Calculated properties

When substitutional As on the Se site in 2H-tungsten(IV) selenide (under -0.5% of biaxial strain in the (0001) plane, 1 in 16) is calculated with PBE+D3(BJ) (remark: doubtful), the cell spin magnetic moment is 0.222 Bohr magnetons and the maximum spin magnetic moment on a single atom is 0.025 Bohr magnetons.

When a neutral Sb vacancy (site 3 of 6) in GaAl5Sb6 (Pm) (24-atom cell) is calculated with PBE+D3(BJ) (remark: doubtful), the cell spin magnetic moment is 0.323 Bohr magnetons and the maximum spin magnetic moment on a single atom is 0.067 Bohr magnetons.

When the neutral Sc vacancy in AlCu$_{2}$ScO$_{4}$ (P$\bar{3}$m1, No. 164) (32-atom cell) is calculated with LAK, the cell spin magnetic moment is 3 Bohr magnetons and the maximum spin magnetic moment on a single atom is 0.268 Bohr magnetons.

We ran PBEsol on substitutional F in a sheet of carbon (C) (1 in 32) (remark: doubtful) and found that its cell spin magnetic moment is 0.333 Bohr magnetons and its maximum spin magnetic moment on a single atom is 0.024 Bohr magnetons.

We ran r²SCAN on the neutral N vacancy (next to 2 Si and 1 Ti) in TiSiN$_{2}$O (Cc, No. 9) (30-atom cell) and found that its cell spin magnetic moment is 1 Bohr magnetons and its maximum spin magnetic moment on a single atom is 0.292 Bohr magnetons.

We ran rSCAN on Ti substituting for Al in AlF3 (Pm-3m) (1 in 8) and found that its cell spin magnetic moment is 1 Bohr magnetons and its maximum spin magnetic moment on a single atom is 0.831 Bohr magnetons.

We ran PBE on a neutral Fe antisite on the S site in cubic ferrous disulfide (24-atom cell) and found that its cell spin magnetic moment is 2 Bohr magnetons and its maximum spin magnetic moment on a single atom is 1.910 Bohr magnetons.

When substitutional Ge on the B site (site 3 of 3) in AlBP$_{2}$ (P3m1, No. 156) (1 in 9) is calculated with PBEsol (remark: doubtful), the cell spin magnetic moment is 0.119 Bohr magnetons and the maximum spin magnetic moment on a single atom is 0.017 Bohr magnetons.

When the neutral As self-interstitial in CuAu-ordered AlInAs$_{2}$ (32-atom cell) is calculated with HSE03, the cell spin magnetic moment is 1 Bohr magnetons and the maximum spin magnetic moment on a single atom is 0.142 Bohr magnetons.

When the neutral Nb vacancy in yttrium orthoniobate (YNbO$_{4}$) (P2$_{1}$, No. 4) (24-atom cell) is calculated with PBE, the cell spin magnetic moment is 3 Bohr magnetons and the maximum spin magnetic moment on a single atom is 0.521 Bohr magnetons.

We ran PBE on the neutral Al vacancy (site 3 of 4) in AlInP$_{2}$ (R3m, No. 160) (48-atom cell) (remark: doubtful: the moment doesn't fit the electron count, so bands are partly filled on this k-mesh) and found that its cell spin magnetic moment is 2.311 Bohr magnetons and its maximum spin magnetic moment on a single atom is 0.276 Bohr magnetons.

We ran PBE+D3(BJ) on substitutional In on the Mo site in MoWSe$_{4}$ (P$\bar{3}$m1, No. 164) (1 in 6) (remark: doubtful: the moment doesn't fit the electron count, so bands are partly filled on this k-mesh) and found that its cell spin magnetic moment is 0.745 Bohr magnetons and its maximum spin magnetic moment on a single atom is 0.203 Bohr magnetons.